Simulation summary

r2SCAN+rVV10, for the best-conducting or the mean polarisation run on Sc₂AsCl₂ (P-3m1) finished: ħω at interband Im ε = 1 (best-conducting or mean polarization) = 1.30 eV, E_pl of the lowest plasmon mode (best-conducting or average polarization) = 9.38 eV
r2SCAN+rVV10 run on ZrTiTe4 (P2/m) finished: V/N = 29.1 A^3/atom